{"compound": "Zn4Se3Te", "space_group": "No. 160", "method": "r²SCAN", "heat of formation [eV atom⁻¹]": -0.75}
{"compound": "KNaC2", "space_group": "No. 59", "method": "PET-OMat-S (machine-learned potential)", "heat of formation [eV atom⁻¹]": 0.16}
{"compound": "Ba3LaY3O9", "space_group": "No. 146", "method": "MACE-MPA-0+D3(BJ) (machine-learned potential)", "heat of formation [eV atom⁻¹]": -3.36}
{"compound": "CsZnSb", "space_group": "No. 160", "method": "DFT-LDA", "remark": "doubtful: it includes the strain energy of another functional's geometry", "heat of formation [eV atom⁻¹]": -0.31}
{"compound": "RhPtCu4", "space_group": "No. 123", "method": "GGA-PBEsol", "heat of formation [eV atom⁻¹]": -0.01}
{"compound": "Ti3Ni2Ga", "space_group": "P4/mmm", "method": "GGA-PBEsol", "heat of formation [eV atom⁻¹]": -0.42}
{"compound": "RbOsF6", "space_group": "No. 148", "method": "GGA-PBEsol", "heat of formation [eV atom⁻¹]": -2.17}
{"compound": "HfTiNbPd", "space_group": "No. 99", "method": "SOGGA11", "heat of formation [eV atom⁻¹]": -0.35}
{"compound": "Ru3LiSi2", "space_group": "P4/mmm", "method": "optB88-vdW", "remark": "doubtful: it includes the strain energy of another functional's geometry", "heat of formation [eV atom⁻¹]": -0.25}
{"compound": "AgScSe2", "space_group": "No. 166", "method": "r2SCAN+D3(BJ)", "heat of formation [eV atom⁻¹]": -1.26}
{"compound": "RbK4AgO2Te", "space_group": "No. 123", "method": "GGA-PBEsol", "heat of formation [eV atom⁻¹]": -1.01}
{"compound": "Lu2TaNbO8", "space_group": "No. 3", "method": "r2SCAN+D3(BJ)", "heat of formation [eV atom⁻¹]": -3.50}
{"compound": "WRu2Ga", "space_group": "P4/mmm", "method": "r²SCAN", "heat of formation [eV atom⁻¹]": -0.21}
{"compound": "KAgAlF6", "space_group": "C2", "method": "HSE", "heat of formation [eV atom⁻¹]": -2.62}
{"compound": "CdZn4Se2Te3", "space_group": "No. 160", "method": "GGA-PBEsol", "heat of formation [eV atom⁻¹]": -0.46}
{"compound": "BaZrO3", "space_group": "No. 148", "experiment": "BaZrO3 (Pm-3m): formation enthalpy -1779.5 kJ/mol, or -3.6886 eV/atom (298 K)", "method": "GGA-PBEsol", "heat of formation [eV atom⁻¹]": -3.27}
{"compound": "Ca3SnS4", "space_group": "P4/mmm", "method": "HSE", "heat of formation [eV atom⁻¹]": -1.83}
{"compound": "NiCu2Zn", "space_group": "No. 225", "method": "GGA-PBEsol", "heat of formation [eV atom⁻¹]": -0.06}
{"compound": "Li2Tl2STe3", "space_group": "C2", "method": "HSE", "remark": "doubtful: it includes the strain energy of another functional's geometry", "heat of formation [eV atom⁻¹]": -0.58}
{"compound": "IrAsTe", "space_group": "No. 198", "method": "rev-vdW-DF2", "heat of formation [eV atom⁻¹]": -0.32}
{"compound": "TlCdFCl2", "space_group": "No. 11", "method": "r2SCAN+rVV10", "heat of formation [eV atom⁻¹]": -1.65}
{"compound": "Ti2TaGe2Si4", "space_group": "No. 21", "method": "rVV10", "heat of formation [eV atom⁻¹]": -0.31}
{"compound": "Ga4NAs2Sb", "space_group": "No. 121", "method": "DFT-LDA", "heat of formation [eV atom⁻¹]": -0.25}
{"compound": "PbSnZn2Te4", "space_group": "No. 82", "method": "HSE", "heat of formation [eV atom⁻¹]": -0.31}